Computed values

r2SCAN+rVV10 predicts that Pd6 cluster adsorbed on clean RuAl(110) (lowest form found, unreacted with the surface) (remark: this method missed its lab check; the program warned about an electronic state; the slab's magnetism may be an artefact) has a cluster binding energy per atom vs. separated adatoms on the surface (positive = bound) of 0.17 eV, a detachment energy of one atom to an isolated adatom of 0.22 eV, a per-atom atomisation energy of the adsorbed cluster into gas-phase atoms, leaving the clean slab of 4.47 eV, an energy required to break up into separate 4- and 2-atom clusters on the surface of 0.54 eV and an energy required to break up into separate 3- and 3-atom clusters on the surface of 0.54 eV.

LAK on r2SCAN geometries predicts that an O atom (bonded to 3 In and 1 Ga; 3.28 Å from the defect) at an O vacancy holding two H (charge +2; as one H on metal and a hydroxyl; the missing O was bonded to 1 In, 2 Ga and 1 Zn; nearest metals Ga at 1.7 Å, Zn at 2.0 Å, In at 2.2 Å, Ga at 2.9 Å and In at 3.8 Å) in a-In–Ga–Zn–O with cation ratio In:Ga:Zn = 2:1:1 (remark: such values missed their lab check; a learned potential made the glass) has a C_Q (e²qQ/h) of ¹⁷O of -3.48 MHz.

LAK on r2SCAN geometries gives an O atom (bonded to 1 Ga and 3 Zn; 2.94 Å from the defect) at an O vacancy with one H 2.9 Å away (charge -1; as H on metal; the missing O was bonded to 1 Ga and 2 Zn; the metals nearest to the vacant site are Ga at 1.5 Å, Zn at 1.7 Å, Zn at 1.8 Å, Zn at 2.7 Å and Ga at 3.3 Å) in a-In–Ga–Zn–O with cation ratio In:Ga:Zn = 1:3:6 (remark: such values missed their lab check; a learned potential made the glass; metals trap two of the electrons, and in HSE06 such forms are almost never as stable as charge +1) a C_Q (e²qQ/h) of ¹⁷O of -2.30 MHz.

transition-state theory on HSE06-D3(BJ)//r2SCAN+rVV10 with a ωB97M-V cluster correction gives the reaction F* + H* → HF(g) (recombinative desorption) at facing atoms of two dimer rows (Ge-F and Ge-H) on otherwise hydrogen-covered, 2×1-reconstructed (001) surface of silicon (2.36 nm² cell) (remark: r2SCAN+rVV10 missed its lab check on barriers; a state with two lone dangling bonds may have a lower, spin-polarized form) a log₁₀[k(400 °C)/s⁻¹] for the barrier-crossing step of -3.8, a log₁₀[k(600 °C)/s⁻¹] for the barrier-crossing step of 0.1, a log₁₀[k(800 °C)/s⁻¹] for the barrier-crossing step of 2.6 and a log₁₀[k(1000 °C)/s⁻¹] for the barrier-crossing step of 4.3.

harmonic transition-state theory on rev-vdW-DF2 predicts that the Langmuir–Hinshelwood step IrCl(CO)3* + B* → Ir(CO)3* + BCl* on the (111) surface of Ir precovered with 21.3 B per nm² (1.03 nm² cell) (remark: this method missed its lab check on clean surfaces' barriers; the surface itself rearranges; an adsorbed state may be short-lived; the search may have missed a lower arrangement of the layer; may be too fast, as any rise to the separated fragments isn't counted) has a log10(kf/s⁻¹) at 200 °C, per site at unit coverages of 3.9, a log10(kf/s⁻¹) at 300 °C, per site at unit coverages of 5.8 and a log10(kf/s⁻¹) at 400 °C, per site at unit coverages of 7.2.

LDA on r2SCAN+rVV10 geometries predicts that a freestanding ZrO2 membrane with (101) faces and 6 cation layers, derived from the tetragonal P42/nmc polymorph (indexed on a 3.6 × 3.6 × 5.2 Å cell, with 2 H2O taken up on each face, doped with 2 Al for Zr and 1 O vacancy per 45 Å² cell, dopants in the second cation layer) (remark: the same calculation in r2SCAN+rVV10 missed its lab check; includes a lasting rearrangement of the host; the doped film is only metastable with the dopants in the middle) has an E_seg (referenced to the film center, negative if favorable) of -0.472 eV per Al.

harmonic transition-state theory on optB88-vdW//rev-vdW-DF2 gives the reaction Al(CH3)2Cl* → Al(CH3)2* + Cl* on Al-terminated γ-TiAl(110) precovered with 6.6 I per nm² (1.37 nm² cell) (remark: the same calculation in rev-vdW-DF2 missed its lab check on clean surfaces' barriers; the surface itself rearranges; the layer rearranges into a higher form than its reference, and a lower one may exist; may include a further rebuilding of the surface; any barrier to entering the layer is left out; may be too fast, as any rise to the separated fragments isn't counted) a log10 of the reactive sticking probability at 300 °C, assuming no blocking by the layer of -3.6.

DFT-r2SCAN predicts that diffusion of the pair of substitutional Ru and a vacancy on Ti sites along the (011) twin boundary in C54 TiSi2 (with a the shortest axis and c the longest) (remark: not checked against measurements) has an activation energy for migration along [01-1] of 4.12 eV.

r2SCAN+rVV10//rev-vdW-DF2 predicts that the CH3CH2OH* + F* → CH3CH2O* + HF* step on the (111) surface of Pt (remark: not checked against measurements) has a reaction energy for separately adsorbed reactants and products of -0.08 eV.

PBEsol on rescaled r2SCAN geometries gives an unsupported 0.44-nm-thick nanosheet with (100) faces, made of tantalum nitride in Fm-3m, no. 225 (2 atomic layers, 300 K, current along [011]) (remark: not checked against measurements) a Sharvin conductance per unit width of 10.4 G₀/nm, a Sharvin conductance per unit area of 1.85 ×10¹⁵ S/m², a conductance per unit cross section relative to bulk in the ballistic limit of 1.11 and a ratio of electrical conductivity to that of the bulk for a common constant relaxation time of 0.871.

HSE06//r2SCAN+rVV10 gives the reaction HCl(g) → HCl(surface, split or whole) on Ge(111), with one H on each top Ge atom, after adsorbing 4.8 HCl per nm² (1.25 nm² cell) (remark: r2SCAN+rVV10 missed its lab check on metals; a rebuilt layer, which a real surface needn't reach) a ΔEr averaged over coverage from 0 to this value of -0.10 eV and a ΔEr averaged over the coverage interval starting at 3.2 nm⁻² and ending at this coverage of -0.11 eV.

transition-state theory on r2SCAN+rVV10 gives the reaction Mg-O + H2 → Mg-H + H-O of one molecule with one Mg-O bond in glassy MgSiO3 (at one 1.91 Å bond picked for a low transition state, with the attacked Mg bonded to 5 O, and the leaving O to 1 Si and 2 Mg at angles of 88° and 170° to the bond) (remark: not checked against measurements; a learned potential made the glass; other bonds change too; rough, as the saddle's unstable mode wasn't resolved; the attacked bond doesn't fully break; no tunnelling or back reaction) a common logarithm of the preexponential factor A in s⁻¹ (T = 25 °C, zero-point contribution included) of 10.8, a common logarithm of the preexponential factor A in s⁻¹ (T = 400 °C, zero-point contribution included) of 11.1 and a common logarithm of the preexponential factor A in s⁻¹ (T = 900 °C, zero-point contribution included) of 11.1.